## C15 HfMo<sub>2</sub>, after r2SCAN structural relaxation
PBEsol + Boltzmann transport with a constant relaxation time results
remark: the same calculation in r2SCAN missed its lab check on Hall coefficients for a constant mean free path
ordinary weak-field Hall coefficient at 295 K (negative if electron-like): 1.25 ×10⁻¹⁰ m³/C

## monoclinic HfO<sub>2</sub> [P2<sub>1</sub>/c, no. 14], point defect As<sub>i</sub>
DFT-HSE06 results
remark: a lower state may be missing; an unsure finite-size correction; the host's gap may be too narrow; this method missed its lab check
transition level above valence band (+5/+3): 1.15 eV
transition level below conduction band (+5/+3): 4.53 eV

## the product complex of the gas-phase silylation ScCp3 + SiH4 → Sc(SiH3)Cp2 + CpH, singlet
ωB97X-D3(BJ) results
entropy at 298 K and 1 bar relative to the separated reactants: -113.4 J/(mol K)
total Hirshfeld charge on the first reactant's atoms: 0.26 e

## bare tungsten(110), bis(ethylbenzene)molybdenum adsorbed on a full inhibitor layer of trimethoxy(propyl)silane (bound by Si(nPr)(OMe)3 → SiC5H13O2* + CH2O* + ½ H2; 2.0 per nm²), lateral cell area 1.48 nm², under 10 Pa of gas
transition-state theory on r²SCAN+rVV10 results
remark: not checked against measurements; the reference layer relaxed to a lower form; with estimated vibrations
log10 of the equilibrium fractional coverage by the intact molecule, ignoring reactions (250 °C): -7.0